low-density a-InGaZnO4 (ρ = 5.24 g/cm³), O atom (neighbours Ga at 1.84 Å (which has 4 O), Ga at 1.84 Å (4 O), In at 2.50 Å (5 O); 2.35 Å from the defect) at interstitial H (charge -1; as H on metal; nearest metals In at 1.8 Å, In at 1.9 Å, Zn at 2.6 Å, Ga at 2.8 Å and In at 3.4 Å)
functional: DFT (r2SCAN)
remark: not checked against measurements; a learned potential made the glass; usually not the lowest form at this charge; includes a lasting rearrangement of the glass; without the cell's charged background, about 0.2 eV higher per unit of positive charge; with the core hole its sign may differ
initial-state ΔBE(O 1s) vs. the O mean in the defect-free film: -0.10 eV
defect-induced initial-state shift in the O 1s binding energy of the same atom: -0.60 eV

amorphous In-Ga-Zn oxide (In:Ga:Zn = 3:1:2), O atom (bonded to 1 In and 2 Zn; to 2 In and 2 Zn without the defect; 2.67 Å from the defect) at an O vacancy holding one H (charge +1; as H on metal; the missing O was bonded to 3 In and 1 Zn; nearest metals Zn at 1.7 Å, In at 2.2 Å, In at 2.5 Å, In at 2.6 Å and In at 3.4 Å)
functional: DFT (r2SCAN)
remark: not checked against measurements; a learned potential made the glass; includes a lasting rearrangement of the glass; without the cell's charged background, about 0.2 eV higher per unit of positive charge; with the core hole its sign may differ
initial-state ΔBE(O 1s) vs. the O mean in the defect-free film: -0.18 eV
defect-induced initial-state shift in the O 1s binding energy of the same atom: -0.26 eV

amorphous In-Ga-Zn-O (In:Ga:Zn = 3:1:1), O atom (bonded to 2 In, 1 Ga and 1 Zn; 2.99 Å from the defect) at an O vacancy holding one H (charge -1; as H on metal; the missing O was bonded to 2 In and 2 Zn; nearest metals Zn at 2.0 Å, In at 2.3 Å, In at 2.4 Å, Ga at 2.5 Å and Zn at 2.6 Å)
functional: DFT (r2SCAN)
remark: not checked against measurements; a learned potential made the glass; it may ionize in a larger cell; metals trap two of the electrons, and in HSE06 such forms are almost never as stable as charge +1; without the cell's charged background, about 0.2 eV higher per unit of positive charge; with the core hole its sign may differ
initial-state ΔBE(O 1s) vs. the O mean in the defect-free film: 0.85 eV
defect-induced initial-state shift in the O 1s binding energy of the same atom: 0.18 eV

amorphous In-Ga-Zn oxide (In:Ga:Zn = 1:1:4), O atom (bonded to 1 Ga and 3 Zn; 2.95 Å from the defect) at an O vacancy (charge 0; the missing O was bonded to 1 In and 3 Zn; nearest metals Zn at 1.5 Å, Zn at 1.7 Å, In at 1.9 Å, Zn at 2.5 Å and Zn at 3.6 Å)
functional: DFT (r2SCAN)
remark: not checked against measurements; a learned potential made the glass; with the core hole its sign may differ
initial-state ΔBE(O 1s) vs. the O mean in the defect-free film: 0.18 eV
defect-induced initial-state shift in the O 1s binding energy of the same atom: -0.10 eV

amorphous In-Ga-Zn-O (In:Ga:Zn = 4:2:3), O atom (bonded to 3 In and 1 Zn; to 2 In and 1 Zn without the defect; 3.45 Å from the defect) at an O vacancy (charge +2; the missing O was bonded to 2 In and 1 Zn; nearest metals Zn at 2.0 Å, In at 2.4 Å, In at 2.6 Å, In at 3.1 Å and Zn at 3.1 Å)
functional: DFT (r2SCAN)
remark: not checked against measurements; a learned potential made the glass; without the cell's charged background, about 0.2 eV higher per unit of positive charge; with the core hole its sign may differ
initial-state ΔBE(O 1s) vs. the O mean in the defect-free film: -0.01 eV
defect-induced initial-state shift in the O 1s binding energy of the same atom: 0.15 eV

amorphous In-Ga-Zn oxide (In:Ga:Zn = 1:2:1), O atom (bonded to 1 In and 2 Ga; 3.74 Å from the defect) at an O vacancy (charge +2; the missing O was bonded to 2 Ga and 1 Zn; nearest metals Zn at 2.1 Å, Ga at 2.7 Å, Ga at 2.9 Å, Ga at 3.3 Å and Ga at 3.3 Å)
functional: DFT (r2SCAN)
remark: not checked against measurements; a learned potential made the glass; includes a lasting rearrangement of the glass; without the cell's charged background, about 0.2 eV higher per unit of positive charge; with the core hole its sign may differ
initial-state ΔBE(O 1s) vs. the O mean in the defect-free film: 0.14 eV
defect-induced initial-state shift in the O 1s binding energy of the same atom: -0.10 eV

amorphous In-Ga-Zn-O (In:Ga:Zn = 2:1:1), O atom (bonded to 2 In and 1 Ga; 1.77 Å from the defect) at interstitial H (charge -1; as a hydroxyl; nearest metals In at 2.5 Å, Zn at 2.5 Å, In at 2.6 Å, In at 2.6 Å and Zn at 2.7 Å)
functional: DFT (r2SCAN)
remark: not checked against measurements; a learned potential made the glass; metals trap two of the electrons, and in HSE06 such forms are almost never as stable as charge +1; without the cell's charged background, about 0.2 eV higher per unit of positive charge; with the core hole its sign may differ
initial-state ΔBE(O 1s) vs. the O mean in the defect-free film: 0.31 eV
defect-induced initial-state shift in the O 1s binding energy of the same atom: 0.21 eV